According to DFT (LDA), L10 FeNi (space group P4/mmm) (remark: doubtful: it includes the strain energy of another functional's geometry) has an E − E(CsCl-type) of -177.6 meV atom⁻¹.
At the DFT-r2SCAN level, AgZn (space group R-3m) (remark: doubtful: it includes the strain energy of another functional's geometry) shows an E − E(CsCl-type) of 19.90 meV atom⁻¹.
At the DFT-PBE level, orthorhombic NbRu (space group Cmmm) (remark: doubtful: it includes the strain energy of another functional's geometry) shows an E − E(CsCl-type) of 93.22 meV atom⁻¹.